[HSE06 hybrid DFT] diamond-cubic germanium (Fd-3m), nearest-neighbor N(Ge)–V(Ge) pair, at the measured lattice, charge -2, spin 1/2, about Cs symmetry, nucleus: Ge with 4 Ge at 2.45 to 2.47 Å, 4.32 Å from the atom with the most spin, mean of 2 alike (remark: probably depends on the cell's size; sensitive to the k-mesh; the isotropic part lacks core polarization): principal ⁷³Ge hyperfine value (smallest in size) = -3.55 MHz, principal ⁷³Ge hyperfine value (middle in size) = -3.64 MHz, principal ⁷³Ge hyperfine value (largest in size) = -6.57 MHz